Simulation summary

Compound; Case; Method; Remark; Phonon thermal conductivity at 300 K with mean free paths limited to 20 nm by boundary scattering [W/(m K)]; Phonon thermal conductivity at 300 K with mean free paths limited to 100 nm by boundary scattering [W/(m K)]; Phonon thermal conductivity at 300 K with mean free paths limited to 1000 nm by boundary scattering [W/(m K)]
4H-SiC; Ti atom occupying a Si lattice site (Ti_Si), 4H structure, k site of the Si sublattice, charge state 0, n_def = 1e20 cm⁻³, isotropic average; PBEsol (partly with r2SCAN force constants) + T-matrix and Boltzmann transport; "the same calculation in r2SCAN missed its lab check; from a small supercell, whose images affect the defect strongly"; 25.7; 57.0; 111